Calculated properties

According to r2SCAN ΔSCF, a substitutional Pt impurity at the Hf site (Pt$_{\mathrm{Hf}}$) in monoclinic HfZrO$_4$ [No. 7] (polar orthorhombic phase, Hf and Zr in alternate (001) planes, charge -2, atom: O with 1 Pt at 1.98 Å, 1 Hf at 2.07 Å and 1 Zr at 2.12 Å, 2.0 Å from the defect) (remark: such values missed their lab check) has an O 1s binding energy shift with respect to the corresponding site in the pristine bulk of -0.02 eV, an O 1s binding energy minus its site-averaged value in the defect-free lattice of -0.24 eV, an O 1s initial-state CLS vs. the equivalent site in defect-free bulk of 0.20 eV and a final-state term of the O 1s CLS (referenced to the equivalent site in the defect-free bulk) of -0.22 eV.